formula	symmetry	system	method	DOS within ~0.2 eV of E_F [states/eV per atom]	spin polarisation near the Fermi level [%]	largest single-site spin moment (m_max) [μB]	element-resolved orbital moment for the most magnetic element [μB]
cobalt (0001)	P6/mmm	slab thickness = 11.2 Å	r2SCAN	0.691	-57.40	2.015	0.072